First-principles data

When FeH$_{2}$MnO$_{4}$ [P2$_{1}$] is calculated with r2SCAN+U, the net magnetic moment is 0.0 μB per atom.